Simulation summary

According to RPBE//rev-vdW-DF2, H atom transfer from adsorbed CH3N(CH3)CH2CHN(CH2)CH3 to the Si-terminated NiSi2(111) surface, leaving CH3N(CH3)CH2CN(CH2)CH3* (remark: not checked against measurements) has a reaction energy with each species adsorbed separately of 0.17 eV.
At the DFT (r2SCAN) level, the coincidence interface of Rh(111) with N-terminated WC-type TaN(0001) (periodic interface cell with 16:13 surface cells, 13.9° between the lattices, TaN strain 1.5% × 1.5%) (remark: this method missed its lab check; an idealized interface; the parted face is only metastable) shows an adhesion energy of 2.57 J m⁻².
At the DFT (r2SCAN) level, the Hf_In-Vac_O associate in InGaZnO4 (IGZO) [P2/m] (cation-ordered model, In site with 6 nearest-neighbour O averaging 2.19 Å, O site with 1 Ga and 3 In nearest neighbours averaging 2.15 Å, net spin moment 0 μB for charge +3 and 1 μB for charge +2) (remark: one charge is never the lowest (negative U); the pair isn't bound at some charges; this method missed its lab check) shows a trap level E_t − E_v (+3/+2) of 1.67 eV and a trap depth E_c − E_t (+3/+2) of 0.12 eV.
At the RPBE//r²SCAN+rVV10 level, the etch step HF(g) → F (on 1 Ti) + H (on 1 O) (HF splitting its H-F bond, starting over Ti and O) on hydroxylated anatase TiO2(001), with 4.7 terminal OH per nm² (1.28 nm² cell) (remark: not checked against measurements; other bonds change too) shows an overall reaction energy of the same dissociative step from non-interacting reactants to the most stable final state found (which may not be bonded as written) of -0.11 eV.
At the DFT (r2SCAN) level, SiC (silicon carbide) [F-43m] (fully relaxed (111)[11-2] shear deformation) (remark: this method missed its lab check; another distortion may set in much earlier) shows a theoretical shear strength at the first true-stress peak of 33.1 GPa and a normalized ideal shear strength τ_max/G of 0.199.
According to RPBE on rescaled PBEsol geometries, the ledge along [011] on the (100)-oriented surface of TiN (titanium nitride) [Fm-3m] (stepped (5 -1 1) surface, terraces 7.4 Å across, non-reconstructed one-layer step, edge termination of second-lowest PBEsol formation energy with chemical potentials halfway between their limits, most undercoordinated atom Ti (3 neighbors), depleted in N by 0.5 atoms per repeat length relative to bulk and terraces) (remark: such dipoles came out smaller than the few measured ones) has a dipole moment per step-edge period μ_step (positive for a work function decrease) of -0.214 D.
According to hybrid DFT (HSE06), the Cu_Zr defect in baddeleyite (zirconia) (remark: this method missed its lab check on levels) has a free-to-bound emission linewidth at 300 K (electron capture in charge state -1) of 0.75 eV.
At the DD-PBE0 on HSE06 geometries level, the C_Si-C_Si associate in beta-silicon nitride (-1 charge state, S = 1/2, symmetry close to C1) (remark: this charge is never the stable one) shows a total net spin on carbon atoms of 0.68 electrons, a total net spin on nitrogen atoms of 0.20 electrons and a total net spin on silicon atoms of 0.12 electrons.
At the r²SCAN+rVV10 level, a surface Si atom (bonded to 4 Ni and Si, and to C of the adsorbate; 0.2 Å above the adsorbate-free surface's top heavy atom; one of 2 alike) beside reacted InMe3 (split into CH3In (on Ni and Si) and 2 × CH3 (on Si)) on bare NiSi (010) substrate (Pnma axes, b < a, c) (surface concentration Γ = 0.89 nm⁻²) (remark: the thin slab distorts; the surface is metastable, as it has a lower form; other products may be lower) shows a smallest bonded Si–Ni distance of 2.27 Å, a maximum Si–Ni bond length of 2.38 Å, an interatomic distance between bonded Si atoms of 2.57 Å and a Si–C bond length to the adsorbate of 1.89 Å.
At the ωB97M-V//ωB97X-D3(BJ) level, gaseous GeCp(OH) (name: (cyclopentadienyl)(hydroxo)germanium) shows a C 2p character of the vertically ionized orbital of 81 %, a Ge 4p character of the vertically ionized orbital of 12 % and an RMS radius of the orbital vacated by vertical ionization of 1.9 Å.
At the ωB97X-D3(BJ) level, the reactant complex for gas-phase oxidative addition of CH3CH2I to PtCl2(CO)2 to give Pt(C2H5)Cl2I(CO)2 (total electron spin 0) shows a ΔS(298 K, 1 bar) relative to separated reactants of -151.0 J/(mol K) and a q_Hirshfeld (first reactant fragment) of 0.00 e.
At the a collision-limit estimate on CCSD(T)//PBE0-D3(BJ) level, the gas-phase reaction [ZnMe(OEt)]2 → 2 ZnMe(OEt) (remark: not checked against measurements) shows a log10 of the upper-bound first-order rate constant (s⁻¹) in the high-pressure limit at 200 °C of 0.5, a log10 of the upper-bound first-order rate constant (s⁻¹) in the high-pressure limit at 300 °C of 3.8 and a log10 of the upper-bound first-order rate constant (s⁻¹) in the high-pressure limit at 400 °C of 6.1.
According to HSE06 on r²SCAN+rVV10 geometries, polar orthorhombic (Pca21) Hf0.5Zr0.5O2 with La on 3.12% of the cation sites, Y on 3.12% of the cation sites and compensating vacancies on 1.56% of the O sites (stress-free, one quasi-random Hf15Zr15LaYO63 cell, uniform polarization reversal through the tetragonal structure) has a computed E_g (at the transition state) of 5.1 eV.
According to r²SCAN+rVV10//rev-vdW-DF2, CO(ads) on Ni(111) (remark: the same calculation in rev-vdW-DF2 missed its lab check on binding energies) has a ΔG_ads (harmonic approximation, 200 °C, 10 Pa) of -0.86 eV, a ΔG_ads (harmonic approximation, 300 °C, 10 Pa) of -0.62 eV and a ΔG_ads (harmonic approximation, 400 °C, 10 Pa) of -0.39 eV.
At the RPBE level, S diffusion in bulk Cu (remark: the same calculation in r2SCAN missed its lab check) shows a vacancy-mediated migration barrier of substitutional S on Cu sites, as an S–vacancy pair of 0.64 eV.
At the DFT (r2SCAN) level, V_O + 2 F near the a-HfO2/a-InGaZn4O7 interface (z = 1.0 Å into amorphous HfO2, with z = 0 at interface 1) (remark: one site in one model; the defect moves or rebonds away from this site; a lower structure may be missing; not checked against measurements) shows a BE (positive if bound) vs. 2 separate interstitial F 4.1 Å into a-HfO2, E_F set at the a-InGaZn4O7 VBM of -2.00 eV, a BE (positive if bound) vs. 2 separate interstitial F 4.1 Å into a-HfO2, E_F at the a-InGaZn4O7 gap centre of 0.27 eV and a dissociation energy into 2 separate interstitial F atoms 4.1 Å into amorphous HfO2 (positive if bound), Fermi level at the conduction band minimum of amorphous InGaZn4O7 of 0.27 eV.
At the RPBE//rev-vdW-DF2 level, the reaction Ta(CH3)* → Ta(CH2)* + H* on Al-terminated Al3Ta(110) (remark: this method puts whole depositions too far uphill) shows a reaction energy with each species adsorbed separately of 0.49 eV.
At the r²SCAN ΔSCF on r²SCAN+rVV10 geometries level, a surface Hf atom (bonded to 4 O and 4 F; 2.4 Å below the adsorbate-free surface's top heavy atom) beside reacted AlMe3 (split into CH3Al (on F) and C2H6 (with no bond to the surface)) on fluorinated m-HfO2(-111) slab with 18.3 F atoms per nm² of surface (surface concentration Γ = 0.76 nm⁻²) (remark: its lab check passed, but had no case like this; the surface is metastable, as it has a lower form; other products may be lower; less sure, as electrons probably drifted into a level that the hole pulls down; less sure for a transition metal in a compound) shows a Hf 4f7/2 core-level shift with respect to the substrate line of -0.87 eV and a final-state (screening) contribution to the Hf 4f7/2 binding energy shift from the substrate line of -0.72 eV.
At the r²SCAN+rVV10 level, 2L ZrSe2 with parallel AbC BcA stacking (anion positions in capital letters, lowest atomic plane first) (remark: not checked against measurements) shows a Γ-point valence band edge referenced to the upper vacuum level of -5.964 eV, a fraction of the VBM state localized on layer 1 from the bottom of 50 %, a fraction of the VBM state localized on layer 2 from the bottom of 50 %, an E_CBM(M) − E_vac (top side) of -5.261 eV, a contribution of layer 1 from the bottom to the conduction band minimum of 50 % and a contribution of layer 2 from the bottom to the conduction band minimum of 50 %.
At the a mean-field microkinetic model on r²SCAN+rVV10//rev-vdW-DF2 (worse than guessing on published processes) level, thermal ALD of Mo on Mo(110) from MoF5, then CH3OH (doses: 10 Pa for 2 s then 100 Pa for 10 s, with 5 s purges) (remark: this model missed its lab check; saturation is unsure, as dense layers rebuild the surface; no growth of Mo; that may be false, as this functional puts deposition too far uphill; not yet steady) shows a net Mo growth per cycle at 100 °C of 0.00 atoms/nm².
According to PBE0-D3(BJ) on r²SCAN+rVV10 geometries, one triplet O2 molecule in hydrogenated amorphous carbon with 36 atomic percent hydrogen (simulated as C96H54) (at the limiting aperture of a single model cell, centered 1.8 Å from the closest atom of the undeformed glass, with a nearest contact of 1.86 Å from diffusant O to network H) (remark: not checked against measurements; the glass is a bond-switching model; the search can miss sites where the gas takes an electron or reacts; another electronic state may be lower; a lower path may be missing) has an E_TS − E_gas for permeation (TS: highest point of the easiest path through the glass, gas: free-gas reference state) of 1.00 eV and a migration energy E_m (deepest site to the peak of the lowest-barrier path across the glass) of 1.18 eV.
At the optB88-vdW//rev-vdW-DF2 level, atomic F adsorbed on Ru(0001) precovered with 9.8 F per nm² (1.02 nm² cell) (remark: the same calculation in rev-vdW-DF2 missed its lab check on clean surfaces) shows a surface binding energy of the adsorbate, E_b (negative if bound) of -3.73 eV and a ΔΔE_ads vs. clean surface (positive = weaker binding) of 0.52 eV.
According to r²SCAN+rVV10, one HF molecule in amorphous Si28B6P4O75 (BPSG, 3 B : 2 P : 14 Si) (TS at the diffusion bottleneck of one supercell, ring containing 9 Si, 2 B, 2 P and 13 O, centred 2.33 Å from the nearest atom of the undistorted network, closest approach H···O 1.65 Å) (remark: the glass is a bond-switching model; for the intact gas, which may also react with the glass) has a sum of the net Bader charges of the molecule's atoms of -0.04 e, a molecular bond length d of 0.960 Å, a maximum displacement d_max of any glass atom of 0.26 Å and a strain energy stored in the glass of 0.21 eV.
According to hybrid DFT (HSE06), interstitial Cr in alpha-SnO [P4/nmm] (with the pure elements as reservoirs) (remark: an unsure finite-size correction; a lower state may be missing; a hybrid suits this metal reservoir poorly; not checked against measurements) has a defect formation energy at mid-gap of 1.51 eV, a preferred defect charge q with the electron chemical potential at mid-gap of 1 e, a defect formation energy of the +1 charge state for E_F at the valence band edge of 1.33 eV and a defect formation energy of the 0 charge state for E_F at the valence band edge of 1.63 eV.
According to PBEsol on HSE06 geometries, the Cl_C defect in C (carbon) [Fd-3m] (charge -1, spin 1, about C2v symmetry, nucleus: C with 4 C at 1.53 to 1.54 Å, 3.72 Å from the atom with the most spin, mean of 4 alike) has an isotropic ¹³C hyperfine coupling constant of 8.73 MHz, a ¹³C anisotropic hyperfine parameter b (A∥ = a + 2b) of 0.56 MHz and a ∫(ρ↑ − ρ↓) dV over the atom's Voronoi cell of 0.011 electrons.
At the PBEsol on rescaled r²SCAN geometries level, a single H atom inserted into amorphous Ta50N32O18 (in one cell, at the most stable site, with nearby atoms Ta 1.94, Ta 1.97, O 2.28 Å away, without zero-point energy) (remark: not checked against measurements; a learned potential made the glass) shows an incorporation energy per atom at the most stable site (H2 gas reference) of -0.54 eV.
According to DFT (r2SCAN), H at the coincidence interface of Mo(110) with TiN(001) (most stable site, one solute atom per 0.84 nm², matched at 12:10 surface cells, rotated by 26.2°, TiN strained by -1.9% and -4.1%) (remark: an idealized interface, with no sites tried inside the TiN) has a distance between the hydrogen solute and its closest titanium neighbor of 1.96 Å, a distance between the hydrogen solute and its closest molybdenum neighbor of 1.99 Å, a Bader partial charge of the H impurity atom of -0.52 e and a V_Vor(H solute) of 10.7 Å3.
At the PBE0-D3(BJ)//ωB97X-D3(BJ) level, the removal of one iodine atom from an isolated CoI2 molecule to leave CoI (remark: not checked against measurements; includes a large, rough spin-orbit shift) shows a BDE at 0 K of 2.99 eV.
At the RPBE-D3//r²SCAN+rVV10 level, HF on 2×1-reconstructed Si0.5Ge0.5(100) with both atoms of each dimer capped by one H (non-dissociative adsorption, θ = 0.82 nm⁻²) (remark: not checked against measurements; one random arrangement of the alloy) shows an adsorption energy, negative when adsorption is favourable of -0.16 eV.
At the HSE06 on r²SCAN geometries level, an O atom (neighbours Ga at 1.85 Å (which has 3 O), Ga at 1.90 Å (4 O), Zn at 1.96 Å (4 O); 3.06 Å from the defect) at an O vacancy (charge +1; the missing O was bonded to 1 Ga and 3 Zn; nearest metals Ga at 1.8 Å, Zn at 2.1 Å, Zn at 2.7 Å, Ga at 2.8 Å and Zn at 3.1 Å) in amorphous Ga-Zn oxide (Ga:Zn = 1:1) (remark: not checked against measurements; a learned potential made the glass; this form is never the stable one in HSE06) shows a contact hyperfine parameter for O-17 of -44.8 MHz, a ¹⁷O hyperfine principal value (smallest in magnitude) of -32.7 MHz, an intermediate-magnitude ¹⁷O A-tensor principal component of -33.4 MHz and a largest-magnitude ¹⁷O A-tensor principal component of -68.2 MHz.
According to hybrid DFT (HSE06), the Vac_Si defect in alpha-quartz silica [P3221] (charge -3, spin 1/2, about C1 symmetry, nucleus: Si with 4 O at 1.61 to 1.64 Å, 1.61 Å from the atom with the most spin) (remark: HSE06, which gave the structure, may spread the hole too far; the isotropic part lacks core polarization) has a smallest-magnitude principal value of the ²⁹Si hyperfine tensor of 34.0 MHz, a ²⁹Si hyperfine parameter A_2 (principal values ordered by magnitude) of 38.5 MHz and a largest-magnitude principal value of the ²⁹Si hyperfine tensor of 40.3 MHz.
According to optB88-vdW//rev-vdW-DF2, H atom transfer from adsorbed CH3NH to the Si-terminated TaSi2(10-12) surface, leaving CH2NH* (remark: not checked against measurements; the surface itself rearranges) has a reaction energy with each species adsorbed separately of 0.37 eV.